With r2SCAN, we obtain for an extra Ni atom in organosilicate glass (SiCOH) with one methyl group to three Si (charge +2, mean over cells' lowest sites) (remark: this method missed its lab check; the glass is a bond-switching model) a d_min(Ni–X), X = any neighbouring atom of 2.04 angstrom.
With r2SCAN, we obtain for interstitial Ni at the core of the 90° Shockley partial dislocation with In core atoms in indium monophosphide (F-43m) (Burgers vector 1/6⟨112⟩, line along ⟨110⟩, glide plane (111), core structure: glide set, with the double-period reconstruction, one defect per 16.7 Å of line) a dNN(Ni) at the dislocation core, q = +1 of 2.22 angstrom, a Löwdin atomic charge of Ni at the dislocation core (defect charge state +1) of 0.58 e, a Hirshfeld-projected atomic moment of nickel at the dislocation core for defect charge +1 of 0.50 Bohr magnetons, a lowest-energy site to core center distance (q = +1) of 1.9 angstrom and an excess Voronoi cell volume in the defect-free core at its preferred segregation site (charge state +1) of 2.1 %.
With r2SCAN, we obtain for nickel on the silicon sublattice at the Si core of a vacancy-type Frank partial in carborundum (P63mc) (4H, 1/4[0001] Burgers vector, ⟨11-20⟩ line, (0001) fault, lowest core configuration found, one defect per 12.3 Å of dislocation line) a dNN(Ni) at the dislocation core, q = -1 of 2.02 angstrom, a Löwdin atomic charge of Ni at the dislocation core (defect charge state -1) of 0.83 e, a Hirshfeld-projected atomic moment of nickel at the dislocation core for defect charge -1 of 0.78 Bohr magnetons, a lowest-energy site to core center distance (q = -1) of 2.2 angstrom and an excess Voronoi cell volume in the defect-free core at its preferred segregation site (charge state -1) of 13.7 %.
With r2SCAN, we obtain for Ni on Ga's site at the As core of the Lomer edge dislocation in GaAs (F-43m) (Burgers vector 1/2⟨110⟩, line along ⟨110⟩, glide plane (001), core structure: 5/7 ring, one defect per 16.0 Å of line) (remark: the crystal between the cell's cores is strongly sheared) a dNN(Ni) at the dislocation core, q = -1 of 2.34 angstrom, a Löwdin atomic charge of Ni at the dislocation core (defect charge state -1) of 0.78 e, a Hirshfeld-projected atomic moment of nickel at the dislocation core for defect charge -1 of 1.22 Bohr magnetons, a lowest-energy site to core center distance (q = -1) of 2.9 angstrom and an excess Voronoi cell volume in the defect-free core at its preferred segregation site (charge state -1) of 7.7 %.